First-principles data

Crystal  Space group  System  Theory  Remark  Ionization potential (IP) [eV]
LiMgGaF₆(110) surface  P4₂nm  -  DFT (r2SCAN)  -  8.81
K₂GeAs₂(010) surface  Ibam  -  r2SCAN+rVV10  -  2.99
SbTeSe₃(101̄) surface  P1̄  -  r2SCAN+rVV10  -  4.91
thorite (thorium(IV) silicate)  -  (100) face  DFT (r2SCAN)  -  7.13
SrNi₂F₆(101̄1) surface  P3̄1m  -  DFT (r2SCAN)  -  6.20
RbLi2BO3  Pnma  (011) surface  r2SCAN+rVV10  -  3.98
Ga₄GeSb₂Te(102) surface  I4̄2m  -  r2SCAN+rVV10  -  4.79
Cd₄Se₃S(102) surface  I4̄2m  -  r2SCAN+rVV10  -  6.01
Tm2S3  Pnma  (101) surface  r2SCAN+rVV10  4f levels left out  6.44
Bi2Ge2S5  P-3m1  (0001) surface  r2SCAN+D4  -  5.98
CuAu-ordered Ga2AsP  P-4m2  (112) surface  DFT (r2SCAN)  -  5.32
MgZn₃Te₄(102) surface  I4̄2m  -  r2SCAN+rVV10  -  5.57
Rb2AlF5  P4/mmm  (100) surface  r2SCAN+rVV10  -  5.93
garnet-type Cd₃Ga₂Ge₃O₁₂(110) surface  -  -  DFT (r2SCAN)  -  6.79
In₄GeS₄(111) surface  Pa3̄  -  DFT (r2SCAN)  -  5.65
Cu₂HgSiS₄(010) surface  Pmn2₁  -  DFT (r2SCAN)  -  5.29